Simulation summary

Si(111), with one H on each top Si atom, etch step (*Si)3SiH + CF3(g) → (*Si)3Si• + CHF3(g) (CF3• taking H), 1.15 nm² cell; r2SCAN+rVV10; zero-point correction to the adsorption energy before reaction: 0.01 eV; zero-point correction to the reaction energy (from the separated reactants to the separated products): 0.14 eV